Simulation summary

compound; symmetry; system; functional; remark; result
rhombohedral NaTiNBr; No. 160; (0001) plane strained biaxially by +1.5%; AM05; -; total magnetic moment per atom 0.25 μB/atom
monoclinic GeSi₂O₆; No. 5; [100] axis strained uniaxially by +0.8%; LDA; -; "strain energy per atom 0.148 meV/atom; uniaxial tensile stress (negative in compression) 0.498 GPa"
orthorhombic AlB₅N₃P₃; No. 38; -; GFN1-xTB (tight binding); without LO-TO splitting; maximum zone-center phonon frequency (no LO-TO splitting) 1452 cm^-1
monoclinic ScTaO₄; No. 4; under biaxial strain of +4.5% in the (100) plane, other dimensions fixed; PBEsol; doubtful; electron band mass 2.34 m₀